* Cd1 Hg2 Te4 Zn1 (space group R3m): HSE06 hybrid DFT volume 34 Å³ per atom
* Ag5 N1 O4 Se1 (space group P4/nmm): mBEEF volume 15 Å³ per atom